Computed values

transition-state theory on r2SCAN+rVV10 predicts that the reaction [C4H9S]* + SiH3(NiPr2) → NiPr2* + [C4H9S]SiH3 (SiH3(NiPr2) = (diisopropylamino)silane) at a full inhibitor layer of butanethiol (bound by BuSH → C4H9S* + ½ H2; 6.1 per nm²) on clean tungsten (110) surface (at a gas pressure of 10 Pa, in a 1.48 nm² simulation cell) (remark: not checked against measurements; from a constrained structure, not a true saddle; the final products' energy is unknown; with estimated vibrations) has a log10 of the net rate per site in s⁻¹, ignoring competing reactions (150 °C) of -88.7, a log10 of the net rate per site in s⁻¹, ignoring competing reactions (250 °C) of -72.0 and a log10 of the net rate per site in s⁻¹, ignoring competing reactions (350 °C) of -60.7.